Task: estimate the PBEsol ΔSCF on HSE06 geometries result for a Si atom (bonded to 4 C at 1.79 to 1.94 Å; 1.8 Å from the defect's centre; 1.1 Å into the 4H-SiC from the interface) at a C dangling bond (backed by three Si) (charge -1; 1.2 Å into the 4H-SiC from the interface) in a stack of SiO2 film on (1-100)-oriented 4H-SiC (remark: atoms' shifts narrowly missed their lab check; one small model of the interface; the frozen core made Si's shifts 12% too large in test molecules).
Answer: change in the same atom's Si 2p binding energy on introducing the defect -0.93 eV, initial-state part of the defect-induced Si 2p BE shift (same atom, with vs. without the defect) -0.89 eV and Si 2p ΔBE, final-state part (with defect minus without, same atom) -0.04 eV

Task: estimate the PBEsol ΔSCF on HSE06 geometries result for a Si atom (bonded to 2 O at 1.63 to 1.64 Å and 2 Si at 2.28 to 2.33 Å; 1.8 Å from the defect's centre; 0.8 Å into the Si from the interface) at a regular Si-Si bond with added H (charge +1; 1.1 Å into the Si from the interface) in a stack of structural model 3 of SiO2 on (001)-oriented Si (remark: atoms' shifts narrowly missed their lab check; one small model of the interface; the named bond stays whole, and another breaks; the frozen core made Si's shifts 12% too large in test molecules).
Answer: change in the same atom's Si 2p binding energy on introducing the defect 0.40 eV, initial-state part of the defect-induced Si 2p BE shift (same atom, with vs. without the defect) 0.37 eV and Si 2p ΔBE, final-state part (with defect minus without, same atom) 0.03 eV

Task: estimate the r2SCAN ΔSCF result for substitutional beryllium (Be_Si) in diamond cubic elemental silicon (space group Fd-3m, No. 227) (charge -2, atom: Si with 1 Be at 2.21 Å and 3 Si at 2.36 Å, 2.2 Å from the defect) (remark: such values missed their lab check; one k-point can split like atoms by about 0.3 eV; the frozen core may make Si's shifts 10 to 20% too large).
Answer: ΔEB(Si 2p) relative to the perfect crystal -1.24 eV, initial-state contribution to the Si 2p core-level shift relative to the perfect crystal -1.24 eV and screening contribution to the Si 2p binding-energy shift with respect to the pristine crystal 0.00 eV

Task: estimate the HSE06 ΔSCF on r2SCAN geometries result for Nb on Si's site in beta-Si3N4 (space group P63/m) (charge +1, atom: Si with 4 N at 1.72 to 1.75 Å, 3.0 Å from the defect) (remark: such values missed their lab check; the frozen core may make Si's shifts 10 to 20% too large).
Answer: ΔEB(Si 2p) relative to the perfect crystal 0.58 eV

Task: estimate the PBEsol ΔSCF on HSE06 geometries result for a Si atom (bonded to 1 O at 1.64 Å and 3 Si at 2.33 to 2.44 Å; 0.6 Å into the Si from the Si/SiO2 interface at the channel's lower face) in a stack of Hf0.5Zr0.5O2 on Si(001) with an interfacial SiO2 layer (remark: atoms' shifts narrowly missed their lab check; one small model of the interface; the frozen core made Si's shifts 12% too large in test molecules).
Answer: Si 2p core-level shift with respect to the mean binding energy in the silicon interior 0.89 eV, ΔEB(Si 2p, initial state) relative to the Si interior mean 0.54 eV and core-hole screening contribution to the Si 2p shift with respect to the average line inside the elemental silicon 0.35 eV

Task: estimate the PBEsol ΔSCF on HSE06 geometries result for a Si atom (bonded to 4 Si at 2.38 to 2.54 Å; 1.4 Å from the defect's centre; 0.3 Å into the Si0.75Ge0.25 from the interface) at an O vacancy (charge 0; 0.9 Å into the amorphous SiO2 from the interface) in a stack of SiO2 on the (110) surface of Si0.75Ge0.25 constrained in plane to the silicon lattice (remark: atoms' shifts narrowly missed their lab check; one small model of the interface; the frozen core made Si's shifts 12% too large in test molecules).
Answer: shift in the silicon 2p core-electron binding energy from its mean inside the pristine Si0.75Ge0.25 0.34 eV, Si 2p binding energy shift due to initial-state effects, relative to the line averaged over the Si0.75Ge0.25 interior before the defect is introduced 0.26 eV and ΔEB(Si 2p), final-state component, referred to the average line inside the Si0.75Ge0.25 in the defect-free structure 0.08 eV

Task: estimate the PBEsol ΔSCF on HSE06 geometries result for a Si atom (bonded to 2 O at 1.61 to 1.63 Å and 2 Si at 2.33 to 2.34 Å; 0.5 Å into the Si from the Si/SiO2 interface at the channel's upper face) in a stack of HfO2 on (001) Si with a nitrided SiO2 IL (remark: atoms' shifts narrowly missed their lab check; one small model of the interface; the frozen core made Si's shifts 12% too large in test molecules).
Answer: Si 2p core-level shift with respect to the mean binding energy in the silicon interior 1.46 eV, ΔEB(Si 2p, initial state) relative to the Si interior mean 0.74 eV and core-hole screening contribution to the Si 2p shift with respect to the average line inside the elemental silicon 0.72 eV

Q: What does HSE06 ΔSCF on r2SCAN geometries give for a boron interstitial defect (B_i) in zinc-blende Si0.5Ge0.5 (an ordered alloy, charge -1, atom: Si with 1 B at 2.01 Å and 3 Ge at 2.40 to 2.45 Å, 2.0 Å from the defect) (remark: such values missed their lab check; one k-point can split like atoms by about 0.3 eV; the frozen core may make Si's shifts 10 to 20% too large)?
A: The ΔEB(Si 2p) relative to the perfect crystal is -0.30 eV.